Computed values

| Crystal | System | Method | Remark | net growth per cycle (GPC) of Ru at 400 °C [atoms/nm²] |
|---|---|---|---|---|
| ruthenium growth on Ru(0001) by thermal ALD with sequential pulses of Ru(COD)(CO)3, HI and H2 | doses: 10 Pa for 2 s then 100 Pa for 10 s then 100 Pa for 10 s, with 5 s purges, cod: 1,5-cyclooctadiene | a mean-field microkinetic model on optB88-vdW//rev-vdW-DF2 (worse than guessing on published processes) | this model missed its lab check; the model has no sink for the precursor's carbon, so any that stays limits growth; self-limited growth, with solid C favoured | 0.34 |